Simulation summary

## a-CaMgSi2O6, reaction Mg-O + NH3 → Mg-NH2 + H-O of one molecule with one Mg-O bond, a single representative Mg–O bond, 1.99 Å, whose attacked Mg has 5 O nearest neighbours and whose leaving O has 1 Si, 1 Mg and 1 Ca at angles of 101° and 114° to it
rev-vdW-DF2 on r2SCAN+rVV10 geometries results
remark: not checked against measurements; a learned potential made the glass; other bonds change too; the search is unsure in glasses with a metal
energy of the molecule beside the bond before it reacts (relative to the free gas and the empty glass): 0.00 eV